Computed values

GeSi₂C₂ in R3m, no. 160, (0001) plane strained biaxially by +1.6%
functional: PET-MAD-S 1.6 (machine-learned potential)
energy relative to the unstrained cell: 6.522 meV/atom
mean in-plane stress, positive in tension: 5.183 GPa

SnGe₅N₈ in R3̄m, no. 166, -1% axial strain in the [11̄00] direction
functional: PBE
volume: 10.8 Å³/atom

In3AsSb2 in I4/mmm, -4.5% biaxial strain in the (001) plane
functional: PBE
lattice constant a: 4.066 Å
lattice constant c: 19.14 Å
density: 6.956 g/cm³
mean distance to the nearest neighbour: 2.858 Å
shortest distance from In to its first shell of neighbours: 2.796 Å
longest distance from In to its first shell of neighbours: 3.421 Å

AlGa₂N₃ in P3m1, no. 156
functional: PBE
shear modulus (Hill average): 108.1 GPa
Young's modulus (Hill average): 269.8 GPa
elastic constant C11: 356.1 GPa
elastic constant C12: 105.8 GPa
elastic constant C13: 74.52 GPa

Ga₂CO in P3m1, no. 156, under 10 GPa pressure
functional: LAK
volume: 12.0 Å³/atom

Janus SnSSe in P3m1, no. 156, (0001) plane strained biaxially by +0.5%
functional: PBE+D3(BJ)
mean electron mass: 0.32 m_e

SnHfO2S in P4/mmm, at 4 GPa
functional: PBEsol
mean electron mass: 0.11 m_e

Ni₄OF₆ in P6₃mc, no. 186
functional: r2SCAN
largest spin moment on one atom: 1.760 μB

Sn₇S₂Se₅ in C2/m, no. 12
functional: PBEsol
calculated band gap: 0.00 eV

Ge₃S₂Se₄ in P3̄m1, no. 164
functional: LDA
density of states within about 0.2 eV of the Fermi level: 0.229 states/eV per atom

Si₅C₄Sn in R3m, no. 160
functional: LDA
density of states within about 0.2 eV of the Fermi level: 0.202 states/eV per atom

MnCsCl₃ in R3̄m, no. 166
functional: PBEsol
remark: not the ground state; doubtful
hole mass (harmonic mean over directions): 1.401 m_e